Q: What does AM05 give for RbLiH2Br2Cl2 (C2)?
A: The formation energy referenced to the I222 phases of RbLiH2Cl4 and RbLiH2Br4 is -2.556 meV atom⁻¹.